Computed values

KTl₂ScF₆ (Fm3̄m, cubic) by HSE06 => calculated lowest direct bandgap 6.02 eV, volumetric mass density 5.33 g cm⁻³, decomposition energy ΔEd (compound minus competing phases) 6 meV atom⁻¹
La₂Mg (I4/mmm, tetragonal) by PBE => incompressibility 29 GPa
Li2Ga2O(BO3)2 (P21/m) by HSE06 => magnetization M 0.0 μ_B/atom
NbSeSCl₂ (P1̄, triclinic) by HSE06 => calculated lowest direct bandgap 2.30 eV
Mg(N₃)₂ (P2/m, monoclinic) by r²SCAN => ε_elec from r2SCAN 2.53
PrIrAl₄Si₂ (P4/mmm, tetragonal) by PBE => volumetric mass density 5.62 g cm⁻³, decomposition energy ΔEd (compound minus competing phases) -24 meV atom⁻¹, electronic density of states at the Fermi level N(EF) 0.26 per eV per atom
Mn2Pt5Zn (P4/mmm) by PET-OMat, harmonic (on a structure that the potential relaxed and DFT didn't) => wavenumber of the lowest-lying q = 0 optical phonon computed with an ML potential (negative for an unstable mode) 44 cm-1, ω_max(Γ) (MLIP, no LO-TO splitting) 245 cm-1, lowest phonon frequency at cell-doubling wavevectors from a machine-learning potential (negative if imaginary) 24 cm-1, largest imaginary phonon frequency from a machine-learning potential (given as negative, 0 if none) 0 cm-1, MLIP maximum phonon frequency 264 cm-1, ⟨ωph⟩ (ML potential) 134 cm-1
Fe₂VS₄ (Pc, monoclinic) by r²SCAN+rVV10 => formation energy -0.8 eV per atom